Al6P5As in Cm, cell parameters taken from Ga6P5As
functional: optB88-vdW
calculated minimum vertical band gap: 1.968 eV

AlBAs2 in P3m1
functional: GW (G₀W₀@PBE)
remark: doubtful: the step to a band edge, which was taken from another method's bands, may not hold here
calculated minimum vertical band gap: 1.010 eV